First-principles data

At the HISS+SOC level, V3W (P4/mmm) shows a density of states within about 0.2 eV of the Fermi level of 0.845 states/eV per atom and a mean Fermi velocity of 5.537 10⁵ m/s.
At the SevenNet-0+D3(BJ) (machine-learned potential) level, LaAsO3 (R3m, No. 160) shows a shear modulus (Hill average) of 11.74 GPa, a Young's modulus (Hill average) of 32.49 GPa, an elastic constant C11 of 100.0 GPa, an elastic constant C12 of 72.74 GPa, an elastic constant C13 of 36.79 GPa and an elastic constant C33 of 34.55 GPa.
At the DFT (r2SCAN) level, ZnHgSe2 (Pmn2_1, No. 31) (remark: doubtful) shows a hole mass (harmonic mean over directions) of 0.119 m_e.
At the DFT (r2SCAN) level, ScSnO2 (R-3m) shows a resistivity times mean free path, ρλ (along c) of 586.1 10⁻¹⁶ Ω m².
At the hybrid DFT (HSE06) level, SrLiNaBr4 (Cm, No. 8) (at 4 GPa) shows a volume of 26 Å³ per atom.
At the r2SCAN+rVV10 level, Al4CuMo (R-3m, No. 166) shows a theoretical band gap of 0.0 eV.
According to hybrid DFT (HSE06), Ga4Ta2Sc (I4/mmm, No. 139) has a theoretical band gap of 0.0 eV.
According to hybrid DFT (HSE06), Ag3As11 (Cm) (+2% biaxial strain in the (001) plane) has a lowest optical phonon at the zone centre (negative if imaginary) of 36.54 cm⁻¹.
According to PET-OMAD-S (machine-learned potential), Sr4Mg4SiGe3 (Pm) has a bulk modulus of 41 GPa.
According to BEEF-vdW, BiCa4Te2Br (I4/mmm, No. 139) (remark: doubtful) has an electron effective mass of 0.42 electron masses.
According to hybrid DFT (HSE06), Cd2Si2P3As (C2) has a theoretical band gap of 1.9 eV.
At the DD-RSH-CAM level, ZrLa2CaO6 (R3, No. 146) (on the lattice of SrLa2ZrO6) shows a theoretical smallest direct gap of 7.329 eV.
According to DFT-PBEsol, TaNbP2 (Pmm2) (-0.75% biaxial strain in the (010) plane) has a density of states within about 0.2 eV of the Fermi level of 0.109 states/eV per atom, an energy relative to the unstrained cell of 1.827 meV/atom and a mean in-plane stress, positive in tension of -2.520 GPa.
At the HSE12s level, Li2TiHf (P4mm, No. 99) shows a density of states within about 0.2 eV of the Fermi level of 0.520 states/eV per atom and a mean Fermi velocity of 3.565 10⁵ m/s.
According to vdW-DF3-opt2, MgSc2Ti (P4/mmm) has a volume of 21 Å³ per atom.
According to DFT-PBEsol, CuIr2Ru (P4/mmm, No. 123) has a density of states within about 0.2 eV of the Fermi level of 0.768 states/eV per atom, a mean Fermi velocity of 5.021 10⁵ m/s, a shear modulus (Hill average) of 171.0 GPa, a Young's modulus (Hill average) of 431.8 GPa, an elastic constant C11 of 612.0 GPa and an elastic constant C12 of 130.1 GPa.